non-crystalline In–Ga–Zn oxide with [In]:[Ga]:[Zn] = 2:2:1 (undefected host, quenched structure no. 2) was studied in LAK ΔSCF on r2SCAN geometries (remark: such values missed their lab check; a learned potential made the glass), where its shift in the average binding-energy separation (O 1s minus In 3d) with respect to crystalline In₂O₃ equals 0.11 eV, its average O 1s − Ga 2p core-level binding energy difference minus that of crystalline β-Ga₂O₃ equals -0.27 eV and its shift in the average binding-energy separation (O 1s minus Zn 2p) with respect to crystalline ZnO equals -0.17 eV.